Calculated properties

At the HISS level, Cl2 Cu1 K1(10-10) in R-3m (9.8 Å film) shows an electron affinity of 2.77 eV.
At the PBEsol level, Pb substituting for Co in C15 NbCo2 in Fd-3m (1 in 16) shows a substitution energy of 2.22 eV.